When X2-Lu2SiO5 is calculated with DFT-r2SCAN, the linear strain along a (%) per 1% increase in volume is 0.14, the axial strain εb (%) at a volume strain of 1% is 0.38 and the percent change in lattice parameter c per 1% change in volume is 0.42.